| crystal | symmetry | method | result |
|---|---|---|---|
| YCoZn4 | F-43m | r2SCAN | ⟨V_Bader⟩(Y) 14.7 Å³; ⟨V_Bader⟩(Co) 17.1 Å³; ⟨V_Bader⟩(Zn) 15.3 Å³ |
| C12H4Cl8CrN2 | C2/c | r2SCAN+rVV10 | ⟨V_Bader⟩(Cr) 8.8 Å³; ⟨V_Bader⟩(C) 9.6 Å³; ⟨V_Bader⟩(N) 15.3 Å³; ⟨V_Bader⟩(H) 6.1 Å³; ⟨V_Bader⟩(Cl) 30.0 Å³ |
| Hg3H2As2O8 | C2/c | r2SCAN+rVV10 | ⟨V_Bader⟩(Hg) 21.4 Å³; ⟨V_Bader⟩(H) 1.2 Å³; ⟨V_Bader⟩(As) 7.8 Å³; ⟨V_Bader⟩(O) 14.6 Å³ |
| W3O8 | Cmmm | r2SCAN+U | ⟨V_Bader⟩(W) 9.1 Å³; ⟨V_Bader⟩(O) 12.4 Å³ |
| C19H18OS | P-1 | r2SCAN+rVV10 | ⟨V_Bader⟩(C) 10.3 Å³; ⟨V_Bader⟩(H) 6.6 Å³; ⟨V_Bader⟩(O) 13.7 Å³; ⟨V_Bader⟩(S) 25.7 Å³ |
| LiNiGeO4 | Imma | r2SCAN+U | ⟨V_Bader⟩(Li) 3.0 Å³; ⟨V_Bader⟩(Ni) 7.7 Å³; ⟨V_Bader⟩(Ge) 6.1 Å³; ⟨V_Bader⟩(O) 12.6 Å³ |
| Nb2RhTe6 | C2/m | r2SCAN+rVV10 | ⟨V_Bader⟩(Rh) 17.3 Å³; ⟨V_Bader⟩(Nb) 15.7 Å³; ⟨V_Bader⟩(Te) 31.6 Å³ |
| AgAu4Zn3 | P4/mmm | r2SCAN | ⟨V_Bader⟩(Ag) 15.7 Å³; ⟨V_Bader⟩(Au) 19.7 Å³; ⟨V_Bader⟩(Zn) 11.5 Å³ |
| Li4Ca3Sn2N6 | C2/m | r2SCAN | ⟨V_Bader⟩(Li) 3.1 Å³; ⟨V_Bader⟩(Ca) 13.4 Å³; ⟨V_Bader⟩(Sn) 14.9 Å³; ⟨V_Bader⟩(N) 20.0 Å³ |
| C7H7BN2O | P2_1/c | r2SCAN+rVV10 | ⟨V_Bader⟩(C) 10.8 Å³; ⟨V_Bader⟩(H) 5.3 Å³; ⟨V_Bader⟩(B) 2.3 Å³; ⟨V_Bader⟩(O) 18.5 Å³; ⟨V_Bader⟩(N) 14.3 Å³ |
| C30H30O4 | P-1 | r2SCAN+rVV10 | ⟨V_Bader⟩(C) 9.7 Å³; ⟨V_Bader⟩(H) 6.3 Å³; ⟨V_Bader⟩(O) 17.2 Å³ |
| Sc3NiIr2Sn3 | P-62m | r2SCAN | ⟨V_Bader⟩(Sc) 10.6 Å³; ⟨V_Bader⟩(Ni) 15.6 Å³; ⟨V_Bader⟩(Ir) 25.7 Å³; ⟨V_Bader⟩(Sn) 21.4 Å³ |
| Sr3Ag2Ga4 | C2/m | r2SCAN | ⟨V_Bader⟩(Sr) 19.9 Å³; ⟨V_Bader⟩(Ag) 29.2 Å³; ⟨V_Bader⟩(Ga) 27.6 Å³ |
| FeRu4Ga3 | I4/mmm | r2SCAN | ⟨V_Bader⟩(Fe) 10.0 Å³; ⟨V_Bader⟩(Ru) 16.0 Å³; ⟨V_Bader⟩(Ga) 10.8 Å³ |
| Ag4Cl5 | P-1 | r2SCAN+rVV10 | ⟨V_Bader⟩(Ag) 18.3 Å³; ⟨V_Bader⟩(Cl) 24.2 Å³ |
| Tl2PbNp3O12 | C2/m | r2SCAN+U | ⟨V_Bader⟩(Tl) 31.1 Å³; ⟨V_Bader⟩(Pb) 20.6 Å³; ⟨V_Bader⟩(Np) 13.7 Å³; ⟨V_Bader⟩(O) 15.4 Å³ |
| LaIrAl3 | I4mm | r2SCAN | ⟨V_Bader⟩(La) 22.1 Å³; ⟨V_Bader⟩(Ir) 36.7 Å³; ⟨V_Bader⟩(Al) 14.1 Å³ |
| Ba2Zn4InGe3 | P-4m2 | r2SCAN | ⟨V_Bader⟩(Ba) 25.9 Å³; ⟨V_Bader⟩(Zn) 17.7 Å³; ⟨V_Bader⟩(In) 25.0 Å³; ⟨V_Bader⟩(Ge) 25.5 Å³ |
| ordered Cd0.5Zn0.5Te | P3m1 | r2SCAN+rVV10 | ⟨V_Bader⟩(Cd) 23.8 Å³; ⟨V_Bader⟩(Zn) 17.5 Å³; ⟨V_Bader⟩(Te) 42.0 Å³ |
| Ag4ZnIn7 | P-3m1 | r2SCAN | ⟨V_Bader⟩(Ag) 21.0 Å³; ⟨V_Bader⟩(Zn) 18.2 Å³; ⟨V_Bader⟩(In) 22.4 Å³ |
| La2Pd4Zn3In | P-4m2 | r2SCAN | ⟨V_Bader⟩(La) 22.5 Å³; ⟨V_Bader⟩(Pd) 22.3 Å³; ⟨V_Bader⟩(Zn) 15.4 Å³; ⟨V_Bader⟩(In) 20.5 Å³ |
| CaEuAu2Bi2 | P3m1 | r2SCAN+rVV10 | ⟨V_Bader⟩(Ca) 14.5 Å³; ⟨V_Bader⟩(Eu) 20.9 Å³; ⟨V_Bader⟩(Au) 29.0 Å³; ⟨V_Bader⟩(Bi) 32.2 Å³ |
| GeF3 | R-3 | r2SCAN | ⟨V_Bader⟩(Ge) 9.9 Å³; ⟨V_Bader⟩(F) 14.8 Å³ |
| BaNiAl6 | P4/mmm | r2SCAN | ⟨V_Bader⟩(Ba) 25.4 Å³; ⟨V_Bader⟩(Ni) 27.1 Å³; ⟨V_Bader⟩(Al) 17.7 Å³ |